Computed values

a single Ru adatom on bare anatase TiO2(101) by GGA-PBEsol (remark: the same calculation in r2SCAN+rVV10 missed its lab check on metal adatoms; it lies within the top layers, so is no ordinary adatom) → atomic adsorption energy with respect to the isolated atom (negative means binding) -4.466 eV
initially bare Ta(110), after adsorbing 9.8 Cl per nm², removal of one surface atom as Ta(g), 0.92 nm² cell by rev-vdW-DF2//r2SCAN+rVV10 (remark: not checked against measurements; an upper bound) → E_rem, lowest value among the sites found, any ligands sourced from the surface 8.93 eV
a free-standing (010) film of 6 cation layers cut from polar orthorhombic (Pca21) Hf0.5Zr0.5O2, polar axis c, Hf and Zr in alternate planes, 2×1 cell, bare, doped with 2 La for Hf and 1 O vacancy per 53 Å² cell, dopants in the outermost cation layer by r2SCAN+rVV10 (remark: not checked against measurements; includes a lasting rearrangement of the host) → ⟨ECoN⟩ of La 5.5, mean lanthanum bond length ⟨d⟩ 2.418 angstrom, average Bader charge on the lanthanum atoms 2.16 e, distance between the two closest La atoms 4.65 angstrom, shortest La–V_O distance 2.61 angstrom, average change in host bond vectors far from the dopant sites 0.02 angstrom
HfO2 (Pca21), Mg on Hf's site next to N on O's site, charge +3, at a 3-fold site of O, C1 symmetry, atom: the defect's N, with 2 O, 1 Hf and 1 Mg as neighbours by r²SCAN → Einstein wavenumber ν̃_E in the stiffest direction with the remaining atoms held fixed 1036 cm^-1, single-atom vibrational frequency along the axis of intermediate stiffness with all other atoms frozen 993 cm^-1, single-atom vibrational frequency in the softest direction with all other atoms frozen 438 cm^-1
CH3I adsorbed on tetragonal MoSi2(110) with mixed Mo/Si termination by rev-vdW-DF2 → smallest bond length between I of the adsorbate and Mo of the surface 2.83 angstrom, C–H bond length in the adsorbate 1.09 angstrom, C–I bond length in the adsorbate 2.18 angstrom
diffusion of the Al vacancy along the coincidence interface of IrAl(110) with O-terminated α-quartz SiO2(0001), coincidence-site match of 10:6 surface cells, θ = 0°, SiO2 strain 1.4%, -0.6% by GGA-PBEsol (remark: the same calculation in r2SCAN missed its lab check; an idealized interface) → [001] migration barrier 2.70 eV, [1-10] migration barrier 2.15 eV, minimum migration barrier over directions, relative to the bulk value -0.30 eV, migration barrier in the easiest direction minus the bulk's, plus the segregation energy 1.20 eV
amorphous In-Ga-Zn-O (In:Ga:Zn = 5:1:6), 30 In atoms, quenched, defect-free, sample ID 6 by HSE06 on r2SCAN geometries (remark: such values missed their lab check, which had only other elements; a learned potential made the glass) → site-averaged absolute value of C_Q for ¹¹⁵In (all In sites) 203 MHz, average absolute ¹¹⁵In NQCC (C_Q) across the 17 sites bonded to 5 O atoms 222 MHz, average absolute ¹¹⁵In NQCC (C_Q) across the 13 sites bonded to 6 O atoms 177 MHz
a-Ga-Zn-O (cation ratio Ga:Zn = 5:1), Ga atom (bonded to 4 O; 2.73 Å from the defect) at an O vacancy with one H 3.9 Å away (charge +1; as H on metal; the missing O was bonded to 3 Ga; the metals nearest to the vacant site are Ga at 1.8 Å, Ga at 2.1 Å, Ga at 2.4 Å, Ga at 2.9 Å and Ga at 3.2 Å) by r²SCAN (remark: not checked against measurements; a learned potential made the glass; without the cell's charged background, about 0.2 eV higher per unit of positive charge; with the core hole its sign may differ) → initial-state Ga 1s core-level binding energy shift relative to the Ga average in the defect-free film 0.20 eV, initial-state ΔBE(Ga 1s) vs. the same atom without the defect 0.14 eV
rock-salt lead selenide, substitutional Sr on the Pb site, using elemental reference phases for the atomic chemical potentials by r2SCAN+rVV10 with HSE06 band edges (remark: not checked against measurements) → defect formation energy E^f for a mid-gap Fermi level -3.33 eV, stable charge state q at midgap EF 0.00 e
chlorinated α-Al2O3(0001) surface: 5.1 terminal Cl per nm², 5.1 bridging OH per nm², reaction O-H* + HfCl4 → O-HfCl3* + HCl (first ligand exchange), A_cell = 1.37 nm² by transition-state theory on r2SCAN+rVV10 (remark: this method missed its lab check on barriers) → decadic logarithm of the unimolecular rate constant (s⁻¹) for reaction of the adsorbed complex at 300 °C -4.0, decadic logarithm of the unimolecular rate constant (s⁻¹) for reaction of the adsorbed complex at 400 °C -1.5
surface reaction CH3C(O)CC(CH3)O_ads → CH3CCC(CH3)O_ads + O_ads on CoSi2(110), Co/Si termination by r2SCAN+rVV10//rev-vdW-DF2 (remark: not checked against measurements; the surface itself rearranges) → reaction energy for separately adsorbed reactants and products -1.04 eV
GaP(110) at zero adsorbate coverage, etch step *GaF + HF(g) → *GaF-F + H (on 1 P) (HF splitting its H-F bond; once the site has reacted with 1 HF), 1.25 nm² slab cell by HSE06-D3(BJ)//r2SCAN+rVV10 (remark: not checked against measurements) → Ea from the adsorbed state 1.53 eV, saddle-point energy relative to the separated reactants 0.58 eV
RuAl (Pm-3m), interstitial Br, most stable site, Br next to 2 Al and 4 Ru, host Al displaced off the lattice sites by r²SCAN → lowest of the three local vibrational mode energies of Br (host atoms fixed) 34 meV, ħω_2 of Br in the frozen host (ω1 ≤ ω2 ≤ ω3) 34 meV, energy of the highest of the three local vibrational modes of Br in a frozen host lattice 34 meV
GaF3(01-12), fivefold site, reaction Ga* + 3 F* + 3 Hacnac(g) → Ga vacancy + Ga(acnac)3(g) + 3 HF(g) (acnac = 4-iminopent-2-en-2-olate) at a top Ga atom (originally bonded to 5 F), 2.01 nm² slab cell by RPBE//r2SCAN+rVV10 (remark: r2SCAN+rVV10 missed its lab check on which materials etch) → overall reaction energy per atom removed 2.61 eV
regular Ge-Ge bond near the nitrided GeO2/Ge(001) interface, 1.1 Å into the Ge from interface 2, total charge 0, reaction: among the atoms of Ge-Ge + NH3, a step that breaks Ge-N, Ge-Ge and N-H and forms Ge-H, Ge-H, Ge-O and Ge-N by HSE (remark: one path at one site in one model; an end point may not be fully relaxed; not checked against measurements) → formation energy of the final state from the neutral site and gas-phase NH3 1.70 eV
wurtzite gallium nitride (P63mc), complex of substitutional In on the Ga site and substitutional B on the Ga site, charge 0, C1 symmetry, local vibrational mode: the highest of 7 found about its light atoms by r²SCAN (remark: the defect has a further local mode, which wasn't calculated; may lie within the host's longitudinal optical band) → harmonic vibrational wavenumber 783 cm^-1, harmonic LVM frequency for ¹⁰B instead of ¹¹B at the defect B site 803 cm^-1
tetragonal (P42/nmc) HfO2 with Se on 3.12% of the anion sites, stress-free, Hf32O62Se2 cell by HSE (remark: the same calculation in r2SCAN+rVV10 missed its lab check; the tetragonal cell is distorted, and is tetragonal only on average) → one third of the trace of the static dielectric tensor at fixed strain 26.2, ε_min^S (static, smallest principal value) 19.0, ε2^S (static, ε1^S ≤ ε2^S ≤ ε3^S, principal values) 27.6, largest principal low-frequency dielectric constant, clamped (fixed strain) 32.0
Sn at the Σ7 (321)[-111] symmetric tilt grain boundary in bcc Mo, substituting for Mo, 5.38 solute atoms per nm² by r²SCAN (remark: the solute changed the boundary's structure) → d_min(Sn-Sn) 2.73 angstrom, shortest Sn-Mo contact 2.78 angstrom, Bader charge on the tin solute -0.11 e, segregation-induced normal expansion of the grain boundary, relative to the undecorated boundary 0.22 angstrom
(OH + H)/Ge(100)-(2×1) with one pair on every dimer and all pairs oriented alike along the row, band of the torsion of CH3 bonded to C (mixed with the skeletal bend at N bonded to two C and Hf; skeletal bend at Hf bonded to three N and O; one mode per cell) at the reacting site after the step O-H* + Hf(NEtMe)4 → O-Hf(NEtMe)3* + HNEtMe, 1.3 nm² per periodic cell by rev-vdW-DF2 (remark: the product may have lower forms) → ω_harm 308 cm^-1
clean Y2O3(111) surface of the bixbyite phase, ligand transfer O* + NbCl5 → O-NbCl4* + Cl*, which hands Cl to a top Y atom (originally bonded to 5 O), 1.94 nm² slab cell by transition-state theory on HSE06-D3(BJ)//r2SCAN+rVV10 (remark: not checked against measurements; a higher saddle may lie on the way; the ligand ends on another atom) → common logarithm of the elementary-step rate constant in s⁻¹ at 150 °C, referenced to the adsorbed state -6.0, common logarithm of the elementary-step rate constant in s⁻¹ at 250 °C, referenced to the adsorbed state -2.4, common logarithm of the elementary-step rate constant in s⁻¹ at 350 °C, referenced to the adsorbed state 0.0
β-phase Si3N4 (0001) surface functionalized with NH2 at 6.0 groups/nm² and NH at 6.0 groups/nm², etch step (*N)2(*NH)Si(CH3) + HCl(g) → (*N)2(*NH)SiCl + CH4(g) (HCl replacing CH3), A_cell = 1.50 nm² by RPBE//r2SCAN+rVV10 (remark: r2SCAN+rVV10 missed its lab check on barriers; a higher saddle may lie on the way; the saddle may be that of another motion) → saddle-point energy relative to the separated-reactant asymptote 1.38 eV, reverse activation barrier with respect to the adsorbed final state 2.56 eV
Mg3CdTe4 (P-43m), Re on Mg's site, an ordered alloy by DD-RSH-CAM (remark: spin-orbit coupling matters here, and is left out; less sure for a partly filled d or f shell; a charge may not be stable) → E(2+/3+) - E_VBM 0.04 eV, E_CBM - E(2+/3+) 3.31 eV, E(-/0) - E_VBM 3.30 eV, E_CBM - E(-/0) 0.06 eV
a-In-Zn-O (cation ratio In:Zn = 5:1), O vacancy holding one H (charge 0; as H on metal; the missing O was bonded to 4 In; nearest metals In at 1.8 Å, In at 2.4 Å, In at 2.7 Å, In at 2.7 Å and Zn at 3.4 Å) by r²SCAN (remark: not checked against measurements; a learned potential made the glass; it may ionize in a larger cell; this form is never the stable one in HSE06) → RMS field spread σB of the whole In, Ga and H EPR hyperfine pattern about its center of gravity 346.3 mT, residual In, Ga and H hyperfine-induced ESR width without the dominant nucleus (SD of the full spectrum about its centre) 16.5 mT, spin participation number divided by the number of atoms in the cell (N ≈ 170) 0.047
substitutional H on an O site (H_O) in low-density amorphous InGaZnO4 (5.24 g/cm³), site-averaged by r2SCAN + transition-state theory (remark: a learned potential made the glass; not checked against measurements) → log10 of the hop rate (s⁻¹) for the lowest-barrier jump of metal-bound H to form a hydroxyl, charge state +1, 100 °C -2.2, log10 of the hop rate (s⁻¹) for the lowest-barrier jump of metal-bound H to form a hydroxyl, charge state +1, 250 °C 2.2